Computed values

| Crystal | System | Theory | Mean distance to the nearest neighbour [Å] | Height between the outermost atoms [Å] | Mean spacing of the layers [Å] |
|---|---|---|---|---|---|
| 1T-SnSSe | 2D form, 5-layer | PBE+D3(BJ) | 2.639 | 26.78 | 5.925 |